DFT results

Within r2SCAN+D3(BJ)-ATM, hexagonal RbCaAt3 [P63/mmc] is found to have a formation energy per atom of -1.79 eV per atom.

monoclinic Hf3SnS8 [P2] was studied in DFT-HSE06, where its formation energy per atom equals -1.26 eV per atom.

Rb2CuAuC4 [Pmmm] was studied in PET-OMat-S (machine-learned potential), where its formation energy per atom equals 0.15 eV per atom.

orthorhombic VWO5 [Amm2] was studied in SCAN (remark: doubtful: it includes the strain energy of another functional's geometry), where its formation energy per atom equals -2.34 eV per atom.